| Compound | Space group | Functional | Electron mobility in the photodiode [cm²/(V s)] | μ_p in the photodiode [cm²/(V s)] |
|---|---|---|---|---|
| Ba3Lu4O9 (barium lutetium oxide) | No. 146 | AMSET (on r2SCAN's bands) | 19.7 | 1.2 |
| KScMo2O8 | P-3m1 | AMSET (on r2SCAN's bands) | 7.2 | 2.8 |
| ScRhTe | F-43m | AMSET (on HSE06's bands) | 155.7 | 378.1 |
| Dy2Se3 | Pnma | AMSET (on r2SCAN's bands) | 61.7 | 29.8 |